DFT results

Y4HfZrN6 in C2/m by LDA → D(E) averaged from about 0.4 eV below to about 0.4 eV above EF 0.193 states/eV per atom
tetragonal Y3AgAuIn in I4/mmm, #139 by r2SCAN → D(E) averaged from about 0.4 eV below to about 0.4 eV above EF 0.639 states/eV per atom, highest Γ-point phonon frequency of the simulation cell 174.1 cm-1, ΔE_mix vs. P4/mmm Y3Ag2In and P4/mmm Y3Au2In -3.309 meV atom⁻¹
Ga3NPBi in P1 by HSE06 → D(E) averaged from about 0.4 eV below to about 0.4 eV above EF 0.137 states/eV per atom
CaAuAgGe2 in F222 by r²SCAN+D3(BJ) → D(E) averaged from about 0.4 eV below to about 0.4 eV above EF 0.287 states/eV per atom
monoclinic HfZrV10 in C2/m, #12, -1.6% biaxial strain in the (001) plane by TM → D(E) averaged from about 0.4 eV below to about 0.4 eV above EF 1.629 states/eV per atom
Zr2Pt2Se7Te in P3m1 by HSE06+D3(BJ) → D(E) averaged from about 0.4 eV below to about 0.4 eV above EF 0.152 states/eV per atom, polycrystalline shear modulus in the Voigt-Reuss-Hill approximation 36.77 GPa, VRH Young's modulus 90.76 GPa, c11 154.2 GPa, c12 43.10 GPa, c13 27.65 GPa
NbSi5C6 in P3m1 by AM05 → D(E) averaged from about 0.4 eV below to about 0.4 eV above EF 0.205 states/eV per atom
cubic Zr3Sn in Pm-3m, #221 by LDA → D(E) averaged from about 0.4 eV below to about 0.4 eV above EF 1.206 states/eV per atom, highest Γ-point phonon frequency of the simulation cell 211.7 cm-1